Calculated properties

Formula  Symmetry  Case  Method  Remark  Result
reaction MoCp(CO)2(NO)* + O* → Mo(cyclo[CCHCHCHCH])(CO)2(NO)* + OH* on Mo(110) precovered with 4.6 O per nm²  -  1.75 nm² cell  RPBE//rev-vdW-DF2  the barrier may be too high, as the path starts above the reactants' lowest state  reaction barrier referenced to the separately adsorbed reactants 3.03 eV
a-InGaO (In:Ga = 1:2)  -  Ga atom (neighbours O at 1.83, 1.89, 1.90 and 1.91 Å; H at 1.74 Å; nearest metal In at 2.90 Å; 1.74 Å from the defect) at interstitial H (charge -1; as H on metal; nearest metals Ga at 1.7 Å, In at 1.9 Å, In at 2.4 Å, Ga at 2.9 Å and Ga at 3.4 Å)  LAK on r2SCAN geometries  such values missed their lab check; a learned potential made the glass; usually not the lowest form at this charge  ⁷¹Ga NMR quadrupolar coupling parameter C_Q 18.7 MHz; asymmetry parameter η of the electric field gradient tensor 0.14
3C-SiC  F-43m  gold substitutional on silicon, net spin 3 μB at charge 0 and 2 μB at charge -1  r²SCAN  the spin is unsure; this method missed its lab check  acceptor ionization energy (−/0) 1.34 eV; (−/0) CTL below the CBM 0.38 eV
reaction cyclo[C(CH2CH3)(Si)CHCHCHCH]* → (EtCp)* + Si* on Co/Si-terminated CoSi2(110)  -  -  harmonic transition-state theory on optB88-vdW//rev-vdW-DF2  the same calculation in rev-vdW-DF2 missed its lab check on barriers  log10 k_fwd (s⁻¹) at 200 °C 6.6; log10 k_fwd (s⁻¹) at 300 °C 7.7; log10 k_fwd (s⁻¹) at 400 °C 8.4; log10 kb (s⁻¹ per site, unit coverages) at 300 °C 7.6
Langmuir–Hinshelwood step RuCl4* + Al* → RuCl3* + AlCl* on the (0001) surface of Ru precovered with 13.8 Al per nm²  -  1.02 nm² cell  harmonic transition-state theory on optB88-vdW//rev-vdW-DF2  the same calculation in rev-vdW-DF2 missed its lab check on clean surfaces' barriers; the surface itself rearranges; the barrier may be too low, as DFT didn't follow the whole path; may be too fast, as any rise to the separated fragments isn't counted  common logarithm of the rate constant of the forward reaction in s⁻¹ per site, at 200 °C and unit coverages 4.2; common logarithm of the rate constant of the forward reaction in s⁻¹ per site, at 300 °C and unit coverages 5.9; common logarithm of the rate constant of the forward reaction in s⁻¹ per site, at 400 °C and unit coverages 7.0
vitreous La2Si2O7  -  reaction Si-O + H2 → Si-H + H-O of one molecule with one Si-O bond, at one 1.61 Å bond picked as typical, with the attacked Si bonded to 4 O, and the leaving O to 1 Si and 2 La at angles of 95° and 139° to the bond  r2SCAN on r2SCAN+rVV10 geometries  the same calculation in r2SCAN+rVV10 missed its lab check on reaction energies; a learned potential made the glass; other bonds change too; the search is unsure in glasses with a metal; the attacked bond doesn't fully break  energy of the product minus that of the free molecule plus the empty glass 1.60 eV
C-site N near the boundary between SiO2 and polar-face 4H-SiC  -  3.9 Å into the 4H-SiC from interface 1, the Si face, (0001), of 4H-SiC against SiO2, at a site bonded to 4 Si  r²SCAN  one site in one model; a charge may be bound only by the small cell; the same calculation in HSE06 missed its lab check  effective correlation energy U (negative for negative-U behavior), charge state 0 -0.16 eV
beta-Si3N4  -  missing nitrogen atom adjacent to a hafnium substitutional on silicon, charge -2, spin 1/2, on the N site with 3 Si at a mean 1.74 Å, about Cs symmetry, nucleus: Hf with 3 N at 2.06 to 2.07 Å, part of the defect and with the most spin  PBEsol on HSE06 geometries  hardly checked against measurements for such a metal; the orbital term is left out, and may be large; the isotropic part lacks core polarization  isotropic hyperfine coupling constant of ¹⁷⁷Hf -0.58 MHz; dipolar ¹⁷⁷Hf hyperfine coupling constant T (A∥ = a_iso + 2T) 15.0 MHz
an O vacancy near the interface of orthorhombic Hf0.5Zr0.5O2(100) on amorphous Al2O3  -  1.9 Å into the amorphous Al2O3 from interface 2, at a site bonded to 3 Al  TASK  one site in one model; a metastable level in HSE06; not converged with the cell's size; a lower structure may be missing; the same calculation in HSE06 missed its lab check  defect charge transition energy (+2/+1) above the valence band edge of orthorhombic Hf0.5Zr0.5O2 4.03 eV
CaNiIn4  Cmcm  -  RPBE  not checked against measurements  (ρ₀λ)_a, constant mean free path 13.4 ×10⁻¹⁶ Ω m²; (ρ₀λ)_b, constant mean free path 20.2 ×10⁻¹⁶ Ω m²; (ρ₀λ)_c, constant mean free path 16.9 ×10⁻¹⁶ Ω m²; directionally averaged resistivity–mean free path product, constant-λ approximation 16.4 ×10⁻¹⁶ Ω m²
zircon-type HfSiO4  -  cobalt substitutional on hafnium, charge -2, spin 3/2, about Cs symmetry, nucleus: Si with 4 O at 1.60 to 1.63 Å, 3.49 Å from the atom with the most spin  PBEsol on HSE06 geometries  -  Voronoi atomic spin population ρ 0.004 electrons
cyclo[C(CH3)(SiI2)CHCHCHCH]* + * → cyclo[C(CH3)(SiI)CHCHCHCH]* + I* on Si-terminated ZrSi2(021), Miller indices referred to axes with c < a < b  -  -  RPBE//rev-vdW-DF2  not checked against measurements  ΔE of reaction with adsorbates at infinite separation -1.29 eV
h-BN  -  magnesium substitutional on boron adjacent to a magnesium substitutional on boron, at the measured lattice, charge -1, spin 1/2, about C1 symmetry, nucleus: N with 3 B at 1.41 to 1.48 Å, 2.42 Å from the atom with the most spin  r2SCAN on HSE06 geometries  this charge is never the stable one  e²Qq/h (¹⁴N) 0.55 MHz; Voronoi atomic spin population ρ 0.023 electrons
rutile GeO2  -  iron substitutional on germanium, charge 0, spin 1, about D2h symmetry, nucleus: Ge with 6 O at 1.87 to 1.91 Å, 2.86 Å from the atom with the most spin, mean of 2 alike  HSE  the isotropic part lacks core polarization  isotropic hyperfine coupling A_iso of the ⁷³Ge nucleus 1.23 MHz; ⁷³Ge axial hyperfine parameter b (defined by A∥ = a + 2b) -0.11 MHz
C  Fd-3m  Pd on C's site, net spin 1 μB at charge +1 and 2 μB at charge 0  HSE  the spin is unsure  (0/+) CTL above the VBM 2.24 eV; donor ionization energy (0/+) 3.05 eV
t-phase HfO2 (space group P42/nmc) with 9.38 cation% Sc and 9.38 cation% V  -  stress-free, one quasi-random Hf26Sc3V3O64 cell  GGA-PBEsol  the same calculation in r2SCAN+rVV10 missed its lab check; the tetragonal cell is distorted, and is tetragonal only on average; the cell is held, and may deform if free; linear only in small fields  mean strain-clamped static permittivity, electronic plus ionic 44.9; smallest principal static relative permittivity, strain-clamped 21.7; intermediate principal component of the static permittivity tensor (clamped) 47.1; maximum principal value of the clamped static dielectric tensor (constant strain) 66.0
AlH2Cp adsorbed on Al-terminated Ni2Al3(10-11)  -  -  r2SCAN+rVV10//rev-vdW-DF2  the same calculation in rev-vdW-DF2 missed its lab check; an adsorbate's ring lies on the surface, and has nearly left its metal  formation energy (against AlH2Cp(g)) -2.65 eV; formation energy E_f with respect to solid aluminum and gaseous CH4 and H2 4.76 eV
Ti2CN  I41/amd  Ga migration by the interstitial mechanism, an ordered alloy  optB86b-vdW on r2SCAN geometries  not checked against measurements  Em along [100] 1.44 eV; migration energy for three-dimensional diffusion 2.14 eV; highest saddle-point energy along the Ga diffusion path relative to bulk Ga 10.01 eV
AlN  -  missing nitrogen atom adjacent to a hafnium substitutional on aluminum, in its lowest form at each charge  r²SCAN  not checked against measurements  relaxation volume ΔV_rel of the 0 charge state 5.7 Å3; slope of the defect formation energy versus biaxial strain in the (001) plane (tensile positive) for charge state 0 -142 meV/%; strain sensitivity of the defect formation energy under [100] uniaxial tensile stress, signed minimum over orientations (q = 0) -89 meV/%; highest slope of formation energy vs. tensile strain among defect orientations, uniaxial stress along [100], charge 0 -32 meV/%
hydroxylated α-Al2O3(0001) termination with 15.3 μ-OH/nm²  -  Cl atom (in Cl2Zr; bonded to Zr; one of 2 alike) of the adsorbed product of the step O-H* + O-ZrCl3* → (O)2ZrCl2* + HCl (earlier: ZrCl4 binds at O-H and loses Cl as HCl), coverage 0.73 per nm²  HSE06 ΔSCF on r2SCAN+rVV10 geometries  its lab check passed, but had no case like this; the product may have lower forms  binding energy Eb of the chlorine 2p3/2 level with respect to the vacuum level of the surface without adsorbates (calibrated to one measured line) 202.60 eV
terbium-doped Hf0.5Zr0.5O2, monoclinic P21/c polymorph, 6.25% cation-site substitution, 1.56% of O sites vacant as compensation  -  stress-free, one quasi-random Hf15Zr15Tb2O63 cell  r2SCAN+rVV10  -  average Bader charge of Tb 2.20 e; average Bader charge of Hf 2.72 e; average Bader charge of Zr 2.68 e; average Bader charge of O -1.35 e
H-covered Si(001)-(2×1) with rebonded SB step edges, apart from the reacting sites  -  reaction SbH3(g) → SbH2* + H* (dissociative adsorption) at the two atoms of the upper terrace's last dimer (bare Si and bare Si), 4.73 nm² cell  transition-state theory on HSE06-D3(BJ)//r2SCAN+rVV10 with a CCSD(T) cluster correction  r2SCAN+rVV10 missed its lab check on barriers; a barrierless path may exist; a lower path may exist  log10 of the number of barrier crossings per second per free site from the gas at 1 Torr, 400 °C 2.6; log10 of the number of barrier crossings per second per free site from the gas at 1 Torr, 600 °C 2.6; log10 of the number of barrier crossings per second per free site from the gas at 1 Torr, 800 °C 2.7; log10 of the number of barrier crossings per second per free site from the gas at 1 Torr, 1000 °C 2.8; log10 k_ads→TS (k in s⁻¹) at 400 °C 11.5
protonolysis reaction RuOF4(g) + HBr(g) → RuOBrF3(g) + HF(g)  -  -  ωB97X-D3(BJ)  -  Ru-Br bond length in the first product (bond formed by the reaction) 2.34 Å; Ru–Br Mayer bond order in the first product (new bond) 1.09; Ru Hirshfeld charge (first product) 0.88 e; d(H–F) of the new bond in the second product 0.93 Å; second-product Mayer bond order for the newly created H–F bond 0.97
Al(CH3CH(CH2)CH3)2Cp on the Al-terminated NiAl(100) slab  -  -  rev-vdW-DF2  a bond is so stretched that an adsorbate may be little more than its pieces; an adsorbate's ring lies on the surface, and has nearly left its metal  nearest-neighbor distance from adsorbate Al to surface Al 2.64 Å; d_min(C–Al), adsorbate C to surface Al 2.03 Å; maximum Al–C bond distance in the adsorbate 2.01 Å; longest intra-adsorbate C-C bond length 1.56 Å; internal Al-H bond length of the adsorbate 1.99 Å
rock salt Zn0.67Mg0.33O with S on 4.17% of the anion sites  -  stress-free, one quasi-random Zn32Mg16O46S2 cell  HSE06 on r2SCAN+rVV10 geometries  not checked against measurements  VBM relative to wurtzite, aligned at the anions 0.41 eV; ΔCBM vs. wurtzite, anion alignment 0.56 eV
A-La2O3  -  interstitial hydrogen adjacent to an aluminum substitutional on lanthanum, charge -1, Cs symmetry, local vibrational mode: the 3rd highest of 7  HSE06 at r2SCAN's lattice  -  harmonic vibrational frequency (70-site supercell, single k-point) 825 cm^-1
aqueous conversion of [Zr(C3H2O4)2(OH)(H2O)2]⁻ (pentagonal bipyramidal, singlet, ligand bound by 4 carboxyl O) to [Zr(C3H2O4)2(OH)(H2O)]⁻ (octahedral, singlet, ligand bound by 4 carboxyl O)  -  balanced by liquid water; ligand, in any protonation state: malonate  ωB97M-V/SMD//B3LYP-D4 with 12 explicit outer waters and a learned potential's vibrations  not checked against measurements; unsure by about 10 kJ/mol  Gibbs energy change under standard-state conditions at 25 °C 24.0 kJ mol⁻¹
surface reaction Ti(N(CH3)2)2(NH3)Cl2* -> Ti(N(CH3)2)2(NH3)Cl* + Cl* on TiN(100) exposing both N and Ti in the top layer  -  -  rev-vdW-DF2  this method puts whole depositions too far uphill  ΔE of reaction with adsorbates at infinite separation 1.00 eV
perovskite CaTiO3 with 1 La and 1 K for Ca per 8 formula units  -  lowest arrangement found, stress-free, space group R3, pseudocubic axes a ≤ b ≤ c  PBEsol on r2SCAN+rVV10 geometries  not checked against measurements  average Born effective charge of O along the a axis -3.01 e; mean Born charge of oxygen in the b direction -3.01 e; avg. O Born effective charge (BEC, cc component) -3.01 e
a-GaZnO (Ga:Zn = 1:1)  -  11 non-hydroxyl O atoms (those within 4 Å of the defect) at interstitial H (charge +1; as a hydroxyl; nearest metals Ga at 2.3 Å, Ga at 2.3 Å, Zn at 2.4 Å, Ga at 2.7 Å and Zn at 3.0 Å)  r²SCAN  not checked against measurements; a learned potential made the glass; includes a lasting rearrangement of the glass; without the cell's charged background, about 0.2 eV higher per unit of positive charge  initial-state ⟨EB(defect) − EB(no defect)⟩ for the O 1s level of the same atoms 0.06 eV
reconstructed clean m-HfO2(001) surface, subsequently with S substituted for O at 2.8 nm⁻²  -  recoil ejection of HfS from the surface, kick along the outward normal to the group HfS as a whole with ligands that it shared with its neighbours, which has 4 Hf-O, 1 Hf-S and 1 S-Hf bonds to the surface and whose Hf lies 1.16 Å below the highest atom, 1.06 nm² cell at 0 K, one trajectory after a recoil of 18.43 eV, the departing fragment being the kicked atoms with any ligands that hung on them, less any that have broken away  r2SCAN molecular dynamics  -  kinetic energy of the departing fragment along the surface normal at t = 14.19 fs 16.14 eV; kinetic energy of the departing fragment along the surface normal at t = 26.15 fs 13.43 eV; kinetic energy of the departing fragment along the surface normal at t = 41.77 fs 10.63 eV; kinetic energy of the departing fragment along the surface normal at t = 59.04 fs 8.40 eV; kinetic energy of the departing fragment along the surface normal at t = 77.04 fs 6.73 eV; kinetic energy of the departing fragment along the surface normal at t = 101.03 fs 4.51 eV
a-InGaZnO (In:Ga:Zn = 10:1:1)  -  In atom (with a share of the trapped electrons; neighbours O at 2.09, 2.10, 2.10 and 2.32 Å; nearest metal In at 3.02 Å; 2.13 Å from the defect) at an O vacancy holding one H (charge -1; as H on metal; the missing O was bonded to 2 In and 1 Ga; nearest metals In at 1.6 Å, In at 2.1 Å, Ga at 2.4 Å, Zn at 3.6 Å and In at 3.9 Å)  r²SCAN  such values missed their lab check, which had only other elements; a learned potential made the glass; it may ionize in a larger cell; metals trap two of the electrons, and in HSE06 such forms are almost never as stable as charge +1  ¹¹⁵In NMR quadrupolar coupling parameter C_Q 123 MHz; asymmetry parameter η of the electric field gradient tensor 0.74